Simulation summary

Compound; Symmetry; Functional; Remark; Mixing energy relative to Nb4PdIn and Hf4PdIn in the Cmmm structure [meV/atom]
Hf3NbPdIn; Pm, #6; PBEsol; doubtful: the cell and its end members may not have kept one structure; 35.92